GGA-PBEsol predicts that Hf₂TaSi₂ (#127) (remark: without LO-TO splitting) has a highest zone-center phonon frequency of 454 cm-1.
SevenNet-0 (machine-learned potential) predicts that ordered In₁.₅Al₀.₅O₃ (#187) (remark: without LO-TO splitting) has a highest zone-center phonon frequency of 684 cm-1.
PET-MAD-S 1.6 (machine-learned potential) predicts that Mg3PtAu2 (P4/mmm) (remark: without LO-TO splitting) has a highest zone-center phonon frequency of 293 cm-1.
MACE-MPA-0 (machine-learned potential) predicts that Hf₃Pt₂NiAl₃ (#189) (remark: without LO-TO splitting) has a highest zone-center phonon frequency of 291 cm-1.
PET-OMat-S (machine-learned potential) predicts that ordered In₀.₆Ga₀.₄P₀.₆Sb₀.₄ (#8) (remark: without LO-TO splitting) has a highest zone-center phonon frequency of 321 cm-1.
GGA-PBEsol predicts that Sc₃SiSe (#11) (remark: without LO-TO splitting) has a highest zone-center phonon frequency of 312 cm-1.
MACE-MPA-0 (machine-learned potential) gives Zr₂Sn (#129) (remark: without LO-TO splitting) a highest zone-center phonon frequency of 191 cm-1.
PET-OMAD-S (machine-learned potential) gives ordered Cs₀.₅Rb₀.₅ZnP (#164) (remark: without LO-TO splitting) a highest zone-center phonon frequency of 315 cm-1.
PET-OMat-S (machine-learned potential) gives BeHgS2 (Pmn21) (remark: without LO-TO splitting) a highest zone-center phonon frequency of 543 cm-1.
GGA-PBEsol predicts that TiPdNiAl (#216) (remark: without LO-TO splitting) has a highest zone-center phonon frequency of 296 cm-1.
GGA-PBEsol gives YHf4Co5 (P4/mmm) (remark: without LO-TO splitting) a highest zone-center phonon frequency of 199 cm-1.
GGA-PBEsol gives NiTaO₄ (#109) (remark: without LO-TO splitting) a highest zone-center phonon frequency of 829 cm-1.
MACE-MPA-0 (machine-learned potential) gives Nb₃SiN (#63) (remark: without LO-TO splitting) a highest zone-center phonon frequency of 538 cm-1.
SevenNet-0 (machine-learned potential) predicts that K₂BaCd₂Te₄ (#12) (remark: without LO-TO splitting) has a highest zone-center phonon frequency of 133 cm-1.
PET-OMat-S (machine-learned potential) predicts that Nb2VW (Fm-3m) (remark: without LO-TO splitting) has a highest zone-center phonon frequency of 238 cm-1.
r²SCAN gives Au₃Ag₂Sn₃ (#193) (remark: without LO-TO splitting) a highest zone-center phonon frequency of 150 cm-1.
PET-OMAD-S+D3(BJ) (machine-learned potential) predicts that Sc4Rh5In (P4/mmm) (remark: without LO-TO splitting) has a highest zone-center phonon frequency of 328 cm-1.
MACE-MPA-0 (machine-learned potential) predicts that La₂AuGe (#123) (remark: without LO-TO splitting) has a highest zone-center phonon frequency of 121 cm-1.
GGA-PBEsol gives ordered V₂In₀.₅Al₀.₅C (#187) (remark: without LO-TO splitting) a highest zone-center phonon frequency of 712 cm-1.
GGA-PBEsol gives Ca₄Sn₂N (#141) (remark: without LO-TO splitting) a highest zone-center phonon frequency of 387 cm-1.
SevenNet-l3i5 (machine-learned potential) predicts that Rb₂SbF₅ (#63) (remark: without LO-TO splitting) has a highest zone-center phonon frequency of 523 cm-1.
GGA-PBEsol predicts that Ba₂HfSe₄ (#139) (remark: without LO-TO splitting) has a highest zone-center phonon frequency of 242 cm-1.
r²SCAN gives LaFe (#166) (remark: doubtful: it relaxed to a cell whose proportions differ from the given one's by over 8%; without LO-TO splitting) a highest zone-center phonon frequency of 229 cm-1.
EAM (force field) predicts that Fe₂PdNi₆ (#12) (remark: without LO-TO splitting) has a highest zone-center phonon frequency of 286 cm-1.